First-principles data

| Compound | Symmetry | System | Method | Remark | Result |
|---|---|---|---|---|---|
| tetragonal VPt12Pd3 | P4/mmm, no. 123 | Fe(Pt) center (site 2 of 5), 8.33% Fe substitution | PBEsol+DMFT | - | max. long-lived d moment (PM state) 2.992 Bohr magnetons; largest instantaneous d-shell moment m_inst 3.121 Bohr magnetons |
| BaSrCu3O5 | Amm2 | - | PBEsol+DMFT | - | max. long-lived d moment (PM state) 0.382 Bohr magnetons; largest instantaneous d-shell moment m_inst 0.914 Bohr magnetons; quasiparticle mass renormalization 3.207 |
| Rb2KRhCl6 | P-3m1 | neutral Cl vacancy, 30-atom cell | PBEsol+DMFT | - | max. long-lived d moment (PM state) 0.899 Bohr magnetons; largest instantaneous d-shell moment m_inst 1.227 Bohr magnetons |
| cubic TiVRhGa | F-43m, no. 216 | (1 1 0)-oriented surface, film 4.3 angstroms in thickness | PBEsol+DMFT | - | max. long-lived d moment (PM state) 2.782 Bohr magnetons; largest instantaneous d-shell moment m_inst 3.111 Bohr magnetons |
| hexagonal Nb4VN5 | P-6m2, no. 187 | O(N) center (site 2 of 3), 1 out of 20 | PBEsol+DMFT | - | max. long-lived d moment (PM state) 0.081 Bohr magnetons; largest instantaneous d-shell moment m_inst 1.691 Bohr magnetons |
| tetragonal W4Mn | I4/m, no. 87 | (1 0 0)-oriented surface, film 6.9 angstroms in thickness | PBEsol+DMFT | - | max. long-lived d moment (PM state) 3.031 Bohr magnetons; largest instantaneous d-shell moment m_inst 3.347 Bohr magnetons |
| Al4Co4Ni4Cu3Ag | Immm | - | PBEsol+DMFT | - | max. long-lived d moment (PM state) 0.532 Bohr magnetons; largest instantaneous d-shell moment m_inst 1.454 Bohr magnetons; quasiparticle mass renormalization 1.800 |
| VIr3In2 | P4/mmm | - | PBEsol+DMFT | - | max. long-lived d moment (PM state) 0.343 Bohr magnetons; largest instantaneous d-shell moment m_inst 1.832 Bohr magnetons; quasiparticle mass renormalization 1.181 |
| Ca3Cu2Ni2As4 | P-3m1 | Hf substituting for Ca (next to 6 As and 6 Cu), 1 in 9 | PBEsol+DMFT | - | max. long-lived d moment (PM state) 0.086 Bohr magnetons; largest instantaneous d-shell moment m_inst 1.030 Bohr magnetons |
| tetragonal TaFe2Pt | I-4m2, no. 119 | - | PBEsol+DMFT | - | max. long-lived d moment (PM state) 1.333 Bohr magnetons; largest instantaneous d-shell moment m_inst 2.115 Bohr magnetons; quasiparticle mass renormalization 2.762 |
| cubic Li2O | Fm-3m, no. 225 | Fe(Li) center, 1 out of 32 | PBEsol+DMFT | - | max. long-lived d moment (PM state) 2.858 Bohr magnetons; largest instantaneous d-shell moment m_inst 2.885 Bohr magnetons |
| cubic LaRhSi | P213, no. 198 | (0 0 1)-oriented surface, film 6.3 angstroms in thickness | PBEsol+DMFT | - | max. long-lived d moment (PM state) 0.050 Bohr magnetons; largest instantaneous d-shell moment m_inst 1.157 Bohr magnetons; quasiparticle mass renormalization 1.034 |
| 3C-SiC | F-43m | V substituting for Si, 1 in 27 | PBEsol+DMFT | - | max. long-lived d moment (PM state) 0.980 Bohr magnetons; largest instantaneous d-shell moment m_inst 1.804 Bohr magnetons |
| orthorhombic FeRu2Sn3 | Imma, no. 74 | - | PBEsol+DMFT | - | max. long-lived d moment (PM state) 2.527 Bohr magnetons; largest instantaneous d-shell moment m_inst 2.723 Bohr magnetons |
| tetragonal MnFe6PtNi2 | P4mm, no. 99 | Co(Fe) center (next to 4 Fe and 8 Ni), 16.7% Co substitution | PBEsol+DMFT | - | max. long-lived d moment (PM state) 3.215 Bohr magnetons; largest instantaneous d-shell moment m_inst 3.480 Bohr magnetons |
| ordered MgZr0.5Ti0.5 | - | (110) slab, thickness of about 8 Å, with substitution of the outermost Mg by Ag | PBEsol+DMFT | - | max. long-lived d moment (PM state) 0.631 Bohr magnetons; largest instantaneous d-shell moment m_inst 1.788 Bohr magnetons; quasiparticle mass renormalization 1.266 |
| trigonal HfNb3Mo2N6 | P3m1, no. 156 | - | PBEsol+DMFT | - | max. long-lived d moment (PM state) 0.147 Bohr magnetons; largest instantaneous d-shell moment m_inst 1.677 Bohr magnetons |
| HP2-SiS2 | - | Ni(Si) center (site 3 of 3), 1 out of 12 | PBEsol+DMFT | - | max. long-lived d moment (PM state) 0.000 Bohr magnetons; largest instantaneous d-shell moment m_inst 0.955 Bohr magnetons |
| trigonal Co2AgAl | P3m1, no. 156 | (11-20)-oriented surface, film 5.4 angstroms in thickness | PBEsol+DMFT | - | max. long-lived d moment (PM state) 1.603 Bohr magnetons; largest instantaneous d-shell moment m_inst 1.869 Bohr magnetons; quasiparticle mass renormalization 3.756 |
| tetragonal CoPt4Pd | P4/mmm, no. 123 | - | PBEsol+DMFT | - | max. long-lived d moment (PM state) 1.487 Bohr magnetons; largest instantaneous d-shell moment m_inst 1.877 Bohr magnetons; quasiparticle mass renormalization 2.141 |
| trigonal Ti3Cr3CN5 | P3m1, no. 156 | - | PBEsol+DMFT | not the ground state | max. long-lived d moment (PM state) 2.800 Bohr magnetons; largest instantaneous d-shell moment m_inst 3.042 Bohr magnetons |
| rhombohedral CoPtNiAl | R3m, no. 160 | (11-20)-oriented surface, film 5.4 angstroms in thickness | PBEsol+DMFT | - | max. long-lived d moment (PM state) 1.302 Bohr magnetons; largest instantaneous d-shell moment m_inst 1.721 Bohr magnetons; quasiparticle mass renormalization 3.113 |
| trigonal CsCrVCl6 | P312, no. 149 | (11-20)-oriented surface, film 9.3 angstroms in thickness | PBEsol+DMFT | - | max. long-lived d moment (PM state) 3.000 Bohr magnetons; largest instantaneous d-shell moment m_inst 3.120 Bohr magnetons |
| MnSe | Amm2 | As substituting for Se (5-fold site), 1 in 12 | PBEsol+DMFT | - | max. long-lived d moment (PM state) 4.767 Bohr magnetons; largest instantaneous d-shell moment m_inst 4.791 Bohr magnetons |
| Co5Ni2Ge4 | P3m1 | neutral Ni vacancy (14-fold site), 33-atom cell | PBEsol+DMFT | - | max. long-lived d moment (PM state) 0.929 Bohr magnetons; largest instantaneous d-shell moment m_inst 1.622 Bohr magnetons |
| Sr2CuO2ClI | I4mm | - | PBEsol+DMFT | - | max. long-lived d moment (PM state) 0.817 Bohr magnetons; largest instantaneous d-shell moment m_inst 0.924 Bohr magnetons |
| tetragonal VFe6Ga | P4/mmm, no. 123 | - | PBEsol+DMFT | - | max. long-lived d moment (PM state) 2.356 Bohr magnetons; largest instantaneous d-shell moment m_inst 2.632 Bohr magnetons |
| GdMn2Si2 | I4/mmm | - | PBEsol+DMFT | - | max. long-lived d moment (PM state) 1.838 Bohr magnetons; largest instantaneous d-shell moment m_inst 2.555 Bohr magnetons |
| AuCoF6 | - | free-standing 2D crystal | PBEsol+DMFT | - | max. long-lived d moment (PM state) 3.767 Bohr magnetons; largest instantaneous d-shell moment m_inst 3.797 Bohr magnetons |
| PtPd4Ni4 | I4/mmm | (100) surface, 8.0 Å film | PBEsol+DMFT | - | max. long-lived d moment (PM state) 0.736 Bohr magnetons; largest instantaneous d-shell moment m_inst 1.063 Bohr magnetons; quasiparticle mass renormalization 2.322 |
| Ni2SiO4 spinel | - | Ca(Ni) center, 1 out of 16 | PBEsol+DMFT | - | max. long-lived d moment (PM state) 1.881 Bohr magnetons; largest instantaneous d-shell moment m_inst 1.912 Bohr magnetons |
| NiB | I41/amd | (110) surface, 4.1 Å film | PBEsol+DMFT | - | max. long-lived d moment (PM state) 0.045 Bohr magnetons; largest instantaneous d-shell moment m_inst 1.068 Bohr magnetons; quasiparticle mass renormalization 1.195 |